HSE06 run on InGaZnO4 (No. 10), antisite Ga on the In sublattice (GaIn), chemically ordered cations, lowest-energy relaxed structure in each charge state (remark: not checked against measurements) finished: formation energy relative to the unstrained crystal at -1.5% hydrostatic volume strain, defect charge 0 = -113 meV, formation energy relative to the unstrained crystal at +1.5% hydrostatic volume strain, defect charge 0 = 106 meV, formation enthalpy change of the defect in charge state 0 with -2% equibiaxial strain in the (001) plane = -343 meV, formation enthalpy change of the defect in charge state 0 with +2% equibiaxial strain in the (001) plane = 309 meV, formation energy relative to the unstrained crystal at -1% strain under [100] uniaxial stress, defect charge 0 = -52 meV, formation energy relative to the unstrained crystal at +1% strain under [100] uniaxial stress, defect charge 0 = 50 meV
PBEsol run on Co (No. 194), P randomly substituted for Co, 12.0 defects per 100 lattice sites, initialized ferromagnetically finished: volumetric mass density = 8.99 g cm⁻³, relative volume difference from the pristine crystal with the same number of sites (uncertain by 0.5 percentage points or more) = -0.3 %
r2SCAN+rVV10 run on tetragonal HfO2 in P42/nmc with La at 6.25% and Al at 6.25% of the cation sites and O vacancies at 3.12% of the O sites for charge neutrality, relaxed lattice parameters and positions (zero stress), one Hf28La2Al2O62 SQS, no configurational averaging (remark: the tetragonal cell is distorted, and is tetragonal only on average) finished: average AIM (Bader) charge of La = 2.16 e, average AIM (Bader) charge of Hf = 2.73 e, average AIM (Bader) charge of Al = 2.58 e, average AIM (Bader) charge of O = -1.38 e
HSE06-D3(BJ)//r2SCAN+rVV10 run on amorphous Si3N4 film surface with NH2 and NH site densities of 4.3 and 4.3 nm⁻², respectively, reaction N-H* + Ru(EtCp)(dmpd) → N-Ru(EtCp)* + Hdmpd (Ru(EtCp)(dmpd) = (2,4-dimethylpentadienyl)(ethylcyclopentadienyl)ruthenium) at a full inhibitor layer of butanal (bound by butanal → C4H8O*; 0.9 per nm²), 1.16 nm² supercell (remark: not checked against measurements; crowded by its periodic images; from a constrained structure, not a true saddle; its edge-sharing tetrahedra may be unusually reactive; one patch of a glass that a learned potential made; the slab has a lower form) finished: activation energy E_a referenced to the adsorbed state = 1.75 eV
LDA run on La-doped tetragonal (P42/nmc) HfO2 with La on 6.25% of cation sites and compensating vacancies on 1.56% of O sites, -1% biaxial strain relative to the polar phase's (001) plane, lowest-energy orientation for this phase, one Hf30La2O63 SQS cell (remark: not checked against measurements; the tetragonal cell is distorted, and is tetragonal only on average) finished: min(a_pc, b_pc, c_pc) = 4.953 angstrom, intermediate pseudocubic lattice parameter = 5.095 angstrom, largest of the three pseudocubic cell lengths = 5.159 angstrom
PBEsol run on polar Pca2₁ HfO2 containing Y on 6.25% of cation sites together with compensating O-site vacancies on 1.56% of O sites, (001) film, equibiaxial strain +2%, one SQS realization, cell contents Hf30Y2O63 (remark: not checked against measurements) finished: unit-cell edge length a = 5.346 angstrom, lattice parameter b = 5.134 angstrom, unit-cell edge c = 5.011 angstrom
r2SCAN-D4//PBE0-D3(BJ) run on gas-phase reaction AlMe2(nBu) → AlMe2 + nBu (remark: not checked against measurements) finished: bond dissociation enthalpy, ΔH_298 = 300.8 kJ/mol
HSE06 run on diamond (C), C–C defect pair (C_i–C_i), charge +1, spin 1/2, about C2h symmetry, nucleus: C with 4 C at 1.48 to 1.55 Å, 2.43 Å from the atom with the most spin, mean of 4 alike finished: isotropic ¹³C hyperfine coupling constant = 6.78 MHz, axial component b of the carbon-13 hyperfine tensor (A∥ = a + 2b) = 1.55 MHz, spin density integrated over the atom's Voronoi cell = 0.009 electrons, s-projected spin magnetization within the atom's PAW sphere = 0.001 electrons, l = 1 component of the spin population in the atom's PAW sphere = 0.006 electrons
ωB97M(2)//PBE0-D3(BJ) run on the gas-phase reaction MoO2 → MoO + O (remark: not checked against measurements) finished: ΔH_r(T = 298 K) = 643.9 kJ/mol
HSE06 run on vacant N site near the interface of SiO2 on Si3N4, 6.2 Å from interface 2 in a-Si3N4, coordinated by 3 Si (remark: one site in one model; a metastable level; the glass itself may hold the carrier; a nearby site is lower; a lower state of another sort isn't counted; this method missed its lab check) finished: (+2/+1) charge transition level above the VBM of amorphous Si3N4 = 0.54 eV, separation between the amorphous Si3N4 conduction-band edge and the +2/+1 trap level, E_C − E_t = 3.91 eV, (+2/+1) charge transition level above the VBM of amorphous SiO2 = 2.88 eV, separation between the amorphous SiO2 conduction-band edge and the +2/+1 trap level, E_C − E_t = 4.60 eV
rev-vdW-DF2 run on reaction Mo(N(CH3)2)* + H* → Mo* + HN(CH3)2* on Mo/N-terminated β-Mo2N(001) (remark: this method puts whole depositions too far uphill) finished: energy of reaction with all species adsorbed separately = 0.60 eV
LDA run on polar orthorhombic (Pca21) ZrO2, (001) film at 0% biaxial strain, uniform polarization reversal with oxygen crossing the cation planes, through Pbcm (remark: not checked against measurements) finished: energy barrier for polarization reversal = 133.0 meV per formula unit, spontaneous polarisation along c, taken as half the switched charge = 66.1 μC/cm²
transition-state theory with Eckart tunneling on ωB97M-V//ωB97X-D3(BJ) run on gas-phase reaction Hf(MeCp)2(CH3)2 + HOSiH2OSiH2OH → Hf(OSiH2OSiH2OH)(MeCp)(CH3)2 + MeCpH, path: direct proton transfer from the second OH; second reactant: a molecular model of a pair of neighbouring silanols; surface modeled: silica; MeCpH: 1-methylcyclopentadiene (remark: not checked against measurements; part of the path wasn't followed, so the barrier may be higher) finished: log10 k_HPL at 100 °C (k in cm³/molecule/s) = -28.0, log10 k_HPL at 200 °C (k in cm³/molecule/s) = -25.8, log10 k_HPL at 300 °C (k in cm³/molecule/s) = -24.3, log10 k_HPL at 400 °C (k in cm³/molecule/s) = -23.3
optB88-vdW//r2SCAN+rVV10 run on a-SiO2 with an OH site density of 4.1 sites/nm², reaction O-H* + InMe3 → O-InMe2* + CH4 (InMe3 = trimethylindium) at a full inhibitor layer of (dimethylamino)trimethylsilane (bound by SiMe3(NMe2) + H* → SiC3H9* + C2H7N; 2.8 per nm²), less one molecule per cell,, 1.45 nm² supercell (remark: not checked against measurements; one patch of a glass that a learned potential made; the slab has a lower form) finished: transition-state energy referenced to the reactants at infinite separation = -0.04 eV, activation energy E_a referenced to the adsorbed state = 0.72 eV, shift of the transition-state energy by the inhibitor, inhibited less uninhibited surface, each at its best site = 0.63 eV, adsorbed-product state energy with respect to the isolated reactants = -1.83 eV, reaction energy from the separated reactants to the separated products = -1.54 eV
rev-vdW-DF2//r2SCAN+rVV10 run on clean TiN(100), reaction [C5H7O2]* + Ru(tmm)(CO)3 → [C5H7O2]Ru(tmm)(CO)2* + CO (Ru(tmm)(CO)3 = tricarbonyl(trimethylenemethane)ruthenium) at a full inhibitor layer of acetylacetone (enol) (bound by Hacac → C5H7O2* + ½ H2; 3.4 per nm²), less one molecule per cell,, 1.78 nm² supercell (remark: not checked against measurements; a structure isn't fully relaxed; from a constrained structure, not a true saddle; its electronic state is in doubt) finished: activation energy E_a referenced to the adsorbed state = 2.66 eV
r2SCAN+rVV10 run on Br-covered Cu(111) at a coverage of 6.1 Br atoms/nm², starting from the clean surface, 0.66 nm² surface cell finished: number of cleaved back bonds in the supercell = 0.0
PBEsol ΔSCF on r2SCAN+rVV10 geometries run on surface-hydroxylated m-HfO2(-111) (2.3 OH_t and 2.3 OH_br per nm²), O atom (in C9H21HfO3; bonded to C and Hf) of the adsorbed product of the step O-H* + Hf(OiPr)4 → O-Hf(OiPr)3* + iPrOH, 0.76 nm⁻² coverage (remark: its lab check passed, but had no case like this; the product may have lower forms) finished: O 1s BE (vs. E_vac of the adsorbate-free surface, one-point calibration to experiment) = 536.49 eV, ΔBE(O 1s) vs. the substrate peak = 1.14 eV
rev-vdW-DF2 run on the reaction Al(Cp)* → Al* + (Cp)* on Al-terminated RuAl(100) (remark: DFT didn't follow the whole path) finished: Al-C separation at the saddle point for the dissociating bond = 2.40 angstrom, magnitude of the TS imaginary frequency with the slab atoms held fixed = 52 cm-1, q_Bader(ads) at the TS = -0.72 e, zero-point energy correction to the forward activation energy = -0.06 eV
ωB97X-D3(BJ) run on addition channel of the gas-phase MoOCl4 + HI reaction leading to Mo(OH)Cl4I finished: Δ_rS(298 K, 1 bar) = -135.4 J/(mol K), ΔZPVE from reactants to products = 14.3 kJ/mol
ωB97M-V//ωB97X-D3(BJ) run on SiCl4 + Si2H6 → SiH3SiCl3 + SiH3Cl (silylation, gas phase) (remark: not checked against measurements) finished: 298 K activation enthalpy for the singlet channel measured from the separated-reactant asymptote = 260.0 kJ/mol
r2SCAN+rVV10 run on free-standing Hf0.5Zr0.5O2 slab (parent phase: polar orthorhombic Pca21, orientation: (001), cation layers: 6), polar axis c, Hf and Zr in alternate planes, with 2 × (O added as a peroxide) on each face per 26 Å² cell, faces named by its polarization as cut (remark: not checked against measurements; the film left that phase as it relaxed, and what it became depends on the search) finished: surface excess stress per side of the slab, parallel to the 5.04 Å cell axis (negative if compressive) = -1.57 N/m, half the slab's total excess 2D stress perpendicular to the 5.04 Å lattice vector (tensile positive) = 4.06 N/m, magnitude of the excess shear force per unit length per face along the 5.04 Å cell edge = 4.55 N/m
HISS run on 4H-SiC, Ag at an interstitial site (Ag_i), net spin moment: 1 μB for charge 0, 0 μB for charge -1, metastable defect configuration for charge 0 (remark: one charge is never the lowest (negative U); this method missed its lab check) finished: ε(-1/0) − E_v = 2.44 eV, E_c − ε(-1/0) = 1.24 eV
harmonic transition-state theory on r2SCAN+rVV10//rev-vdW-DF2 run on dissociation step cyclo[C(CH3)(SiI2)CHCHCHCH]_ads → CpMe_ads + SiI2_ads on the PtSi(011) slab terminated by Si (bulk cell axes b < a < c) (remark: the same calculation in rev-vdW-DF2 missed its lab check on barriers) finished: 200 °C forward rate constant, log10(k/s⁻¹) = -2.1, 300 °C forward rate constant, log10(k/s⁻¹) = 0.7, 400 °C forward rate constant, log10(k/s⁻¹) = 2.7, log10 of the backward rate constant in site⁻¹ s⁻¹ at 300 °C and unit coverages = 2.9
r2SCAN with semicore states run on amorphous In-Ga-Zn oxide (In:Ga:Zn = 3:1:2), O atom (bonded to 1 In, 1 Ga and 2 Zn at 1.85 to 2.54 Å), defect-free, quenched sample 7 (remark: such values missed their lab check; a learned potential made the glass) finished: C_Q (e²qQ/h) of ¹⁷O = 3.61 MHz